Simulation summary

Formula; Case; Method; Remark; log10 of the uptake rate on Mo(110) over that on hydroxylated Si3N4 at 250 °C; log10 of the uptake rate on Mo(110) over that on hydroxylated Si3N4 at 400 °C; log10 of the uptake rate on Mo(110) over that on hydroxylated Si3N4 at 550 °C
bare Mo(110) versus β-Si3N4(0001) with 6.0 OH and 6.0 NH per nm²; initial uptake of MoF6 with no inhibitor, precursor pressure of 10 Pa; transition-state theory on optB88-vdW//r²SCAN+rVV10 (no better than guessing on published processes); "r2SCAN+rVV10 missed its lab check on sticking probabilities; first steps on ideal surfaces, not a film's selectivity; the slab has a lower form; this approach missed its lab check on selectivity; uptake on Mo(110) may be too high"; 8.1; 7.2; 6.5